{"compound": "gaseous BOCl2⁺", "system": "singlet, rearranged, cation of: dichlorooxoboron", "method": "ωB97X-D3(BJ)", "B-O distance [Å]": 1.258, "shortest B-Cl distance [Å]": 1.620}
{"compound": "a-InGaZnO4", "system": "O atom (bonded to 2 In and 2 Zn; 2.89 Å from the defect) at interstitial H (charge -1; as H on metal; nearest metals Zn at 1.8 Å, In at 1.8 Å, In at 2.6 Å, In at 3.2 Å and Ga at 3.3 Å)", "method": "r2SCAN meta-GGA", "remark": "not checked against measurements; a learned potential made the glass; usually not the lowest form at this charge; includes a lasting rearrangement of the glass; without the cell's charged background, about 0.2 eV higher per unit of positive charge; with the core hole its sign may differ", "initial-state O 1s binding-energy shift (relative to its element's mean in the defect-free film) [eV]": -0.24, "initial-state O 1s binding-energy shift (relative to the same atom without the defect) [eV]": -0.16}
{"compound": "tetragonal Si2W", "space_group": "I4/mmm", "system": "vacancy-mediated migration of Li, on Si's site, paired with a vacancy of Si, rich limits set by the pure elements or spontaneous vacancies, ignoring other compounds", "method": "RPBE on r2SCAN geometries", "remark": "the same calculation in r2SCAN missed its lab check; may not be converged with the cell's size; diffusion in real samples may be far faster", "activation energy of diffusion with equilibrium vacancies (W-rich) [eV]": 2.15, "activation energy of diffusion with equilibrium vacancies (Si-rich) [eV]": 2.60}
{"compound": "the aqueous cleavage of the Si-O bond of Si(OH)F2-OSiH3 (a cluster model of SiO2) by F⁻ with NH4⁺", "system": "3 further explicit waters, etchant at 1 mol/L, its parts already together, associative path", "method": "PBE0-D3(BJ)/SMD//B3LYP-D4", "remark": "this method missed its lab check; the change with temperature is unreliable", "log10 of the Eyring rate per bond in s⁻¹ (80 °C, 1 mol/L of preassociated etchant)": 3.5}
{"compound": "coincidence interface of Cu(111) with Al-terminated wurtzite AlN(0001)", "system": "matched at 13:9 surface cells, rotated by 13.9°, AlN strained by -2.2% and -2.2%", "method": "r2SCAN+rVV10", "remark": "the same calculation in r2SCAN missed its lab check; an idealized interface; depends a little on the partner's thickness", "work of adhesion [J/m²]": 3.61}
{"compound": "Σ57 (227)[1-10] symmetric tilt grain boundary in fcc Rh", "method": "DFT (PBEsol)", "remark": "not checked against measurements; the cut leaves faces that lie above the crystal's plain ones", "work of separation [J/m²]": 5.05}
{"compound": "fluorine-terminated silicon (110) with one Si-F bond per top-layer atom", "system": "etch step (*Si)SiF3 → *SiF + SiF2(g) (SiF2 leaving; once the site has reacted with 2 F2), 1.25 nm² cell", "method": "HSE06-D3(BJ)//r2SCAN+rVV10 with a CCSD(T) cluster correction", "remark": "r2SCAN+rVV10 missed its lab check on barriers; may include the relief of strain in an etched pit", "reverse barrier (from the adsorbed products) [eV]": 0.86}
{"compound": "cubic Al2LiPd", "space_group": "Fm-3m", "system": "r2SCAN structure", "method": "r2SCAN + Boltzmann transport with a constant mean free path", "remark": "this method missed its lab check", "apparent carrier density from the size of the mean Hall coefficient at 295 K [×10²² cm⁻³]": 2.70, "Hall mobility at 295 K per nm of mean free path [cm²/(V s)]": 2.14}